Computed values

At the HISS level, interstitial Si near the interface of Si4O5N2 on Si(001) (1.6 Å into the Si from interface 1, bonded to 5 Si at charge +2, bonded to 4 Si at charge -1, Fermi level at the VBM of Si, against Si) (remark: one site in one model; the defect moves or rebonds away from this site; its depth differs with its charge; not checked against measurements) shows an E<sub>f</sub> (q = +2) of 2.92 eV. According to r2SCAN+rVV10//rev-vdW-DF2, the reaction HCOOH* → CHOH* + O* on Ru(0001) precovered with 2.9 PF3 per nm² (1.02 nm² cell) (remark: not checked against measurements; an adsorbed state may be short-lived) has a ΔE<sub>r</sub> (each adsorbed species calculated separately) of -0.57 eV.